Simulation summary

TaNb2WO8 (Imm2); optPBE-vdW (remark: doubtful: it includes the strain energy of another functional's geometry); formation enthalpy -2.37 eV/atom
MnRuIn2Sn2 (P4212); BEEF-vdW (remark: doubtful: it includes the strain energy of another functional's geometry); formation enthalpy 0.00 eV/atom
BaPt2Al2 (P4/nmm); HSE (remark: doubtful: it includes the strain energy of another functional's geometry); formation enthalpy -0.98 eV/atom
Ga2Te3Se2 (C2/m); DFT-LDA; formation enthalpy -0.27 eV/atom
Mg2Pt5As2 (P4/mmm); DFT-LDA (remark: doubtful: it includes the strain energy of another functional's geometry); formation enthalpy -0.44 eV/atom
La4AlIn3Se8 (Cm); GGA-PBEsol; formation enthalpy -1.38 eV/atom
ZrTiSe2S2 (P2/m); r²SCAN+D3(BJ); formation enthalpy -1.56 eV/atom
BaAg2Ge2 (I4/mmm); PET-OMat-S (machine-learned potential); formation enthalpy -0.34 eV/atom
K2Sn3Te5 (C2/m); HSE; formation enthalpy -0.55 eV/atom
PdGa3 (Cmcm); optB88-vdW (remark: doubtful: it includes the strain energy of another functional's geometry); formation enthalpy -0.30 eV/atom
Hf5In2 (C2/m); HSE (remark: doubtful: it includes the strain energy of another functional's geometry); formation enthalpy -0.12 eV/atom
Ti5Se3S (Cm); r²SCAN; formation enthalpy -1.24 eV/atom
CrMo2CN2 (P-6m2); r²SCAN; formation enthalpy -0.37 eV/atom
Sr2MgZn (R3m); DFT-LDA (remark: doubtful: it includes the strain energy of another functional's geometry); formation enthalpy -0.01 eV/atom
CaNiAgGe (P4/nmm); optB86b-vdW (remark: doubtful: it includes the strain energy of another functional's geometry); formation enthalpy -0.37 eV/atom
Pb3GeSe4 (C2/m); rVV10; formation enthalpy -0.31 eV/atom
β′-Mg9Si5; MS-PBEl (remark: doubtful: it includes the strain energy of another functional's geometry); formation enthalpy -0.10 eV/atom
LuCuAs2 (P4/nmm); r²SCAN; formation enthalpy -0.86 eV/atom
Ga3NP2 (Imm2); PBEsol+D3(BJ) (remark: doubtful: it includes the strain energy of another functional's geometry); formation enthalpy -0.35 eV/atom
Ti3Pt2NiGe3 (P3m1); r²SCAN; formation enthalpy -0.88 eV/atom
Ir5CoAl4 (P4/mmm); GGA-PBEsol; formation enthalpy -0.69 eV/atom
MgPd3P (P21/m); SOGGA (remark: doubtful: it includes the strain energy of another functional's geometry); formation enthalpy -0.59 eV/atom
Ti3MoC4 (R-3m); rev-vdW-DF2 (remark: doubtful: it includes the strain energy of another functional's geometry); formation enthalpy -0.76 eV/atom
PtSeS (P2/m); PET-OMAD-S (machine-learned potential) (remark: doubtful: it includes the strain energy of another functional's geometry); formation enthalpy -0.41 eV/atom